When RbMnP (space group P4/nmm) is calculated with PBEsol, the net moment is 0.6 μB per atom.
When chalcopyrite copper indium telluride is calculated with HSE06, the theoretical widest gap near the Fermi level is 1.060 eV and the theoretical gap between filled and empty levels is 1.060 eV. Measurements on it find a band gap of 0.95 eV (chalcopyrite, 298 K).
When the (0 1 0) face of monoclinic As2 Ga1 In3 N2 (space group Cm, no. 8) (3.8 Å thick film) is calculated with HSE06, the electron affinity is 3.4 eV.
We ran r2SCAN+rVV10 on thallium-site cadmium in rhombohedral I2 K1 Tl1 (space group R-3m, no. 166) (1 out of 7) and found that its net spin moment of the cell is 1 μB and its largest spin moment on one atom is 0.528 μB.
We ran WC on the neutral silver vacancy in tetragonal Ag1 Al2 Te4 (space group P-42m, no. 111) (supercell size: 28 atoms) and found that its density of states within about 0.4 eV of the Fermi level is 0.221 states/eV per atom.
When molybdenum-site niobium in rhombohedral F6 In1 Mo1 (space group R-3, no. 148) (1 out of 4) is calculated with PBEsol, the largest spin moment on one atom is 1.921 μB.
We ran GAM on monoclinic Cd1 Pb4 S1 Se3 Te1 (space group Pm, no. 6) and found that its hole mass (harmonic mean over directions) is 0.282 m_e.
We ran r2SCAN+D3(BJ)-ATM on Ta substituting for W (site 2 of 2) in W2TiMoSe8 (space group Cm) (1 in 4) and found that its density of states within about 0.4 eV of the Fermi level is 0.424 states/eV per atom.